Computed values

Within DFT-PBEsol, Mg₂TiRh₄In in P4/mmm, no. 123 is found to have a mean density of states in a window of roughly ±0.4 eV centred on E_F of 0.281 states/eV per atom.
Within r2SCAN+rVV10, Ru₂B₃ in P6₃/mmc, no. 194 is found to have a mean density of states in a window of roughly ±0.4 eV centred on E_F of 0.202 states/eV per atom.
Within HISS, Mo_Nb (next to 2 C and 4 N) in TiNb₃C₂N₂ in I4/mmm, no. 139 (1 in every 12 substituted) (remark: doubtful: the cell isn't fully relaxed) is found to have a mean density of states in a window of roughly ±0.4 eV centred on E_F of 0.252 states/eV per atom.
Within DFT-PBEsol, PdNiAgIn2 in P3m1 is found to have a mean density of states in a window of roughly ±0.4 eV centred on E_F of 0.491 states/eV per atom.
V_Ni[0] (next to 5 Au, 3 In and 3 Ni) in PdNi₃Au₃In₃ in P3m1, no. 156 (calculated in a cell of 30 atoms) was studied in optB88-vdW, where its mean density of states in a window of roughly ±0.4 eV centred on E_F equals 0.549 states/eV per atom.
Heᵢ[0] in Ca₅Ga₂Al in Fmmm, no. 69 (calculated in a cell of 32 atoms) was studied in DFT-HSE06, where its mean density of states in a window of roughly ±0.4 eV centred on E_F equals 0.523 states/eV per atom.
Within OFR2, Au₃Ag₂ in P4/m, no. 83 is found to have a mean density of states in a window of roughly ±0.4 eV centred on E_F of 0.257 states/eV per atom.
Within DFT-HSE06, FeCoNi₃ in Cm, no. 8 is found to have a mean density of states in a window of roughly ±0.4 eV centred on E_F of 0.332 states/eV per atom, a spin polarization near the Fermi level of -37.16 %, a largest local spin magnetic moment μ_spin of 3.414 Bohr magnetons and a mixing enthalpy with respect to C2/m Fe₂Ni₃ and C2/m Co₂Ni₃ of -29.52 meV atom⁻¹.
Within DFT-HSE06, Ga4Bi3Sb in P-43m is found to have a mean density of states in a window of roughly ±0.4 eV centred on E_F of 0.040 states/eV per atom.
Ga_In (site 1 of 2) in Pd₁₂In₃Sn in P4/mmm, no. 123 (1 in every 6 substituted) was studied in N12, where its mean density of states in a window of roughly ±0.4 eV centred on E_F equals 0.713 states/eV per atom.
Ag substituting for Ni (site 3 of 5) in HfNi12Al3 in P4/mmm (8.33% Ag) was studied in AM05, where its mean density of states in a window of roughly ±0.4 eV centred on E_F equals 0.836 states/eV per atom, its spin polarization near the Fermi level equals -6.95 %, its net magnetic moment of the simulation cell (spin only) equals 0.537 Bohr magnetons and its largest local spin magnetic moment μ_spin equals 0.106 Bohr magnetons.
BaIrP in P213 was studied in BEEF-vdW, where its mean density of states in a window of roughly ±0.4 eV centred on E_F equals 0.313 states/eV per atom.
Bi substituting for Pt (site 2 of 2) in VPt3Te8 in P-3m1 (1 in 9) was studied in DFT (LDA), where its mean density of states in a window of roughly ±0.4 eV centred on E_F equals 0.556 states/eV per atom, its spin polarization near the Fermi level equals 39.91 %, its net magnetic moment of the simulation cell (spin only) equals 4.804 Bohr magnetons and its largest local spin magnetic moment μ_spin equals 1.683 Bohr magnetons.
Ge_As in InB₂P₂As in P3m1, no. 156 (1 in every 4 substituted) was studied in DFT (LDA), where its mean density of states in a window of roughly ±0.4 eV centred on E_F equals 0.126 states/eV per atom.
Te_Fe in Fe₂O₃ in R3̄c, no. 167 (1 in every 16 substituted) was studied in PBEsol+U, where its mean density of states in a window of roughly ±0.4 eV centred on E_F equals 0.264 states/eV per atom, its spin polarization near the Fermi level equals -99.93 %, its net magnetic moment of the simulation cell (spin only) equals 72 Bohr magnetons and its largest local spin magnetic moment μ_spin equals 4.398 Bohr magnetons.
Within DFT-PBEsol, V_As[0] in Mg₄As₃ in I4̄3d, no. 220 (calculated in a cell of 56 atoms) is found to have a mean density of states in a window of roughly ±0.4 eV centred on E_F of 0.402 states/eV per atom.